Computed values

bare Cu(111), ordered monolayer of the amine C8H19N (R-NH2 → RNH2*, R = octyl), 4.55 molecules per nm², 1 per cell by optB88-vdW on rev-vdW-DF2 geometries (remark: not checked against measurements) -> average reaction energy per adsorbate (uncoated surface and gas as reference, negative = favourable) -1.46 eV
adsorbate-free α-Al2O3(0001), ordered monolayer of the thiol C6H5F9S (R-SH → RS* + H*, R = 1H,1H,2H,2H-perfluorohexyl, H* on a surface anion), grafting density 2.04 molecules/nm², 2 per simulation cell by r2SCAN+rVV10 on rev-vdW-DF2 geometries (remark: not checked against measurements) -> average reaction energy per adsorbate (uncoated surface and gas as reference, negative = favourable) -2.54 eV